Crystal & Space group & Theory & Remark & E_mix (ref. Sr₆HfO₈ and Ca₆HfO₈, both Fm-3m) [meV atom⁻¹] \\
\hline
Sr₅CaHfO₈ & Immm & LDA & doubtful: it includes the strain energy of another functional's geometry & 13.20 \\